## Ni2 O6 Ru1 Sn1 (R3)
r²SCAN+U+rVV10 results
formation energy per atom: -1.38 eV atom⁻¹

## LiAl(CN2)2 (Pbcn)
DFT (r2SCAN) results
formation energy per atom: -0.65 eV atom⁻¹

## Ag2 Au4 Ra1 (Pmn2_1)
DFT (r2SCAN) results
formation energy per atom: -0.34 eV atom⁻¹

## Au1 Ga1 O4 Zr1 (P-1)
DFT (r2SCAN) results
formation energy per atom: -2.27 eV atom⁻¹